RPBE ΔSCF on r2SCAN+rVV10 geometries run on bare Ru(0001), surface Ru atom (bonded to 9 Ru, and to O of the adsorbate; 0.1 Å above the adsorbate-free surface's top heavy atom) beside intact adsorbed acetic acid, coverage 0.99 per nm² finished: Ru 3d5/2 core-electron binding energy (CEBE) from EF on a scale anchored to one measured line = 279.86 eV, ΔEB(Ru 3d5/2) relative to the substrate line = -0.13 eV